Simulation summary

AM05 gives As1 Br1 Zn2 [#160] (under +2.25% shear between [0001] and [11̄00]) a strain energy of 0.167 meV per atom and a shear stress τ of 0.062 GPa.
PBE+D3(BJ) gives Ga2TeSe [P-6m2] (P-6m2 order with 30% unlike pairs) an a-axis lattice constant of 3.935 Å, a lattice parameter c of 16.29 Å, a volumetric mass density of 5.261 g/cm3 and a mean NN distance of 2.517 Å.
r²SCAN predicts that C1 Ge1 Pb1 Sn1 [#25] has a density of states N(E) averaged over approximately EF ± 0.2 eV of 0.240 states/eV per atom and a mean carrier speed at the Fermi energy of 6.853 10⁵ m/s.
GGA-PBEsol predicts that Co1 Hf1 Si2 [#47] has a lowest q = 0 optical phonon frequency ν_opt (minus sign if imaginary) of -49.15 cm⁻¹.